[DFT-PBEsol] CdMg4S4Se (space group I-4m2): volume = 23.7 Å³ per atom
[DFT (r2SCAN)] Nb3AsP2 (space group Fdd2): volume = 16.5 Å³ per atom
[MACE-MPA-0 (machine-learned potential)] WTi3C4 (space group Pmm2, no. 25): volume = 10.7 Å³ per atom
[rVV10] AlClIBr (space group P1, no. 1): volume = 29.1 Å³ per atom
[hybrid DFT (HSE06)] Cd2Sn2BiAs3 (space group C2, no. 5): volume = 30.5 Å³ per atom
[DFT-PBEsol] In2Al3PAs4 (space group I-4m2, no. 119), at 6 GPa: volume = 22.5 Å³ per atom
[PET-OMAD-S (machine-learned potential)] Au2Ga2P2SbAs (space group P2, no. 3): volume = 22.4 Å³ per atom
[DFT (LDA)] RbPbSbCl6 (space group P312) (remark: doubtful: it relaxed to a cell whose proportions differ from the given one's by over 8%): volume = 31.8 Å³ per atom